Computed values

DFT-LDA gives CdAlBiTe (cadmium aluminum bismuth telluride) (space group R3m) (remark: doubtful: the gap is so narrow that the bands may be inverted) a hole mass (harmonic mean over directions) of 0.046 m_e.

rVV10 gives Al2In2S3Te3 (space group Cm) (remark: doubtful: the gap is so narrow that the bands may be inverted) a mean electron effective mass of 0.54 electron masses.